compound & space group & theory & remark & calculated E$_g$ [eV] & measured \\
\hline
AcBC$_2$N$_2$ & No. 11 & DFT-PBEsol & - & 0.00 & - \\
FeRhSbO6 & P42nm & r2SCAN+U & - & 0.21 & - \\
ZrCu2P2 & P-3m1 & DFT (r2SCAN) & - & 0.00 & - \\
Rb$_3$OBr & No. 221 & GW (G₀W₀@r2SCAN) & - & 2.32 & - \\
Ruddlesden–Popper SrNd$_2$Al$_2$O$_7$ & - & DFT (r2SCAN) & 4f levels left out & 3.76 & - \\
orthorhombic Sc3MnC4 & Immm & DFT (r2SCAN) & - & 0.00 & - \\
Fe$_2$O$_3$ & No. 12 & r2SCANh & - & 2.63 & Fe2O3 (hematite, R-3c): band gap 2.2 eV \\
K$_3$Sr$_2$Bi$_3$Se$_8$ & No. 166 & hybrid DFT (HSE06) & - & 2.05 & - \\